Calculated properties

DFT-PBEsol predicts that MgFe3O4 (space group Pm-3m) (spins 120° order) has a magnetic moment of 0.00 μB/atom.